HSE06+D3(BJ)//r²SCAN+rVV10 gives Fe_6 cluster on an h-BN monolayer (putative global minimum, unreacted with the surface) (remark: the same calculation in r2SCAN+rVV10 missed its lab check) an energy gain per atom on clustering of isolated adatoms (positive if clustering is favorable) of 1.54 eV, an average binding energy per atom of the supported cluster, free-atom reference (positive = bound) of 1.58 eV and an energy to split into supported clusters of 4 and 2 atoms of 3.39 eV. rev-vdW-DF2 predicts that Ag_4 on OH-covered monoclinic HfO₂(1̄11) (terminal OH: 2.3 nm⁻², bridging OH: 2.3 nm⁻²) (putative global minimum, unreacted with the surface) (remark: the same calculation in r2SCAN+rVV10 missed its lab check) has an energy gain per atom on clustering of isolated adatoms (positive if clustering is favorable) of 1.03 eV, an energy cost of splitting off one atom as an isolated adatom of 1.59 eV, a formation energy per atom relative to the bulk metal of 1.12 eV, an average binding energy per atom of the supported cluster, free-atom reference (positive = bound) of 1.65 eV and an energy to split into supported clusters of 2 and 2 atoms of 0.51 eV.